Simulation summary

compound  space group  functional  frequency of the lowest Γ-point optical mode (negative values denote imaginary frequencies) [cm^-1]
Ag3Mg2BiO6  #12  PBEsol  68.85